Calculated properties

r²SCAN+U shifted to the HSE06 gap run on MgMnTi2O6 (space group R3, No. 146) finished: absorption threshold for vertical transitions at α = 1 μm⁻¹ = 3.54 eV, calculated absorption onset relative to the band gap = 0.03 eV, absorption threshold for vertical transitions at α = 10 μm⁻¹ = 3.69 eV, direct absorption coefficient at 589 nm = 0.00 per μm, ideal solar cell efficiency for a 0.5 μm thick absorber with direct absorption only = 1.1 %
r²SCAN+rVV10 shifted to the HSE06 gap run on C8H9NO (space group P-1, No. 2) finished: absorption threshold for vertical transitions at α = 1 μm⁻¹ = 4.43 eV, calculated absorption onset relative to the band gap = 0.04 eV, absorption threshold for vertical transitions at α = 10 μm⁻¹ = 4.48 eV, direct absorption coefficient at 589 nm = 0.00 per μm, ideal solar cell efficiency for a 0.5 μm thick absorber with direct absorption only = 0.0 %
r²SCAN+rVV10 shifted to the HSE06 gap run on Rb6CaCl8 (space group R-3, No. 148) finished: absorption threshold for vertical transitions at α = 1 μm⁻¹ = 6.26 eV, calculated absorption onset relative to the band gap = 0.04 eV, absorption threshold for vertical transitions at α = 10 μm⁻¹ = 6.98 eV, direct absorption coefficient at 589 nm = 0.00 per μm, ideal solar cell efficiency for a 0.5 μm thick absorber with direct absorption only = 0.0 %
r²SCAN shifted to the HSE06 gap run on Yb(SeO3)Cl (space group Pnma, No. 62) finished: absorption threshold for vertical transitions at α = 1 μm⁻¹ = 4.10 eV, calculated absorption onset relative to the band gap = 0.02 eV, absorption threshold for vertical transitions at α = 10 μm⁻¹ = 4.20 eV, direct absorption coefficient at 589 nm = 0.00 per μm, ideal solar cell efficiency for a 0.5 μm thick absorber with direct absorption only = 0.0 %
r²SCAN shifted to the HSE06 gap run on MoO3 (molybdic oxide) (space group Pc, No. 7) finished: absorption threshold for vertical transitions at α = 1 μm⁻¹ = 3.75 eV, calculated absorption onset relative to the band gap = 0.22 eV, absorption threshold for vertical transitions at α = 10 μm⁻¹ = 4.42 eV, direct absorption coefficient at 589 nm = 0.00 per μm, ideal solar cell efficiency for a 0.5 μm thick absorber with direct absorption only = 0.5 %
r²SCAN+rVV10 shifted to the HSE06 gap run on C9H7FO4 (space group P-1, No. 2) finished: absorption threshold for vertical transitions at α = 1 μm⁻¹ = 4.24 eV, calculated absorption onset relative to the band gap = 0.10 eV, absorption threshold for vertical transitions at α = 10 μm⁻¹ = 4.35 eV, direct absorption coefficient at 589 nm = 0.00 per μm, ideal solar cell efficiency for a 0.5 μm thick absorber with direct absorption only = 0.0 %
r²SCAN shifted to the HSE06 gap run on Cs2RbTlF4 (space group P2/m, No. 10) finished: absorption threshold for vertical transitions at α = 1 μm⁻¹ = 5.58 eV, calculated absorption onset relative to the band gap = 0.30 eV, absorption threshold for vertical transitions at α = 10 μm⁻¹ = 5.71 eV, direct absorption coefficient at 589 nm = 0.00 per μm, ideal solar cell efficiency for a 0.5 μm thick absorber with direct absorption only = 0.0 %
r²SCAN+rVV10 shifted to the HSE06 gap run on ordered Ba0.5Sr0.25Ca0.25Se (space group P2/m, No. 10) finished: absorption threshold for vertical transitions at α = 1 μm⁻¹ = 3.22 eV, calculated absorption onset relative to the band gap = 0.46 eV, absorption threshold for vertical transitions at α = 10 μm⁻¹ = 3.44 eV, direct absorption coefficient at 589 nm = 0.00 per μm, ideal solar cell efficiency for a 0.5 μm thick absorber with direct absorption only = 2.5 %